Computed values

Within r2SCAN+rVV10, C2H8CoN2O4Te2 (P21/c) (at 8 GPa) (remark: doubtful) is found to have a hole mass (harmonic mean over directions) of 0.615 m_e.
Within mBJ, hexagonal CaPdO3 (No. 194) (at p = 8 GPa) is found to have a hole mass (harmonic mean over directions) of 2.415 m_e.
rhombohedral CdPbO3 (No. 148) was studied in r2SCAN (remark: doubtful: the gap is so narrow that the bands may be inverted), where its hole mass (harmonic mean over directions) equals 2.038 m_e.
orthorhombic Y4S3O4 (No. 38) (at p = 1.5 GPa) was studied in PBEsol, where its hole mass (harmonic mean over directions) equals 0.880 m_e.